With r2SCAN with HSE06 band edges, we obtain for Mg on Ti's site in karrooite (MgTi2O5) (Cmcm) a unpaired electrons (charge +1) of 1, a unpaired electrons (charge 0) of 0.00 and a unpaired electrons (charge -2) of 0.00.
With r2SCAN with HSE06 band edges, we obtain for Sb at the Sn position (Sb_Sn) in stannite-type Cu2MgSnS4 a unpaired electrons (charge +1) of 0.00, a unpaired electrons (charge 0) of 1 and a unpaired electrons (charge -1) of 0.00.